Within HISS, Al4GdNb2 [I4/mmm] is found to have a magnetic moment of 1.03 μB/atom.

Within r2SCAN, CdMg3S3Te [R3m] is found to have an average volume per atom of 25.7 Å³/atom.

Within LDA, Co3GeSi [Cmcm] (spins alternating (100) planes) is found to have a DOS near E_F (about ±0.4 eV) of 0.938 states/eV per atom and a maximum spin magnetic moment on a single atom of 0.002 μB.

Within PET-MAD-S 1.6 (machine-learned potential), Au5ScS4 [P-1] is found to have an average volume per atom of 21.1 Å³/atom.

Within LDA, F6GeTe [R-3] (10 GPa) is found to have a computed direct band gap of 2.152 eV.

C3H9ClSi [P2_1/m] ((100)-plane biaxial strain: +3%) was studied in rVV10, where its total energy per atom referenced to zero strain equals 0.950 meV/atom and its average in-plane stress (σ_xx + σ_yy)/2 (tensile > 0) equals 0.430 GPa.

Within LDA, Cu2Nb [Immm] is found to have an average volume per atom of 13.0 Å³/atom.

Within OFR2, Fe4NbTa4V3 [P2/m] is found to have an average volume per atom of 13.9 Å³/atom.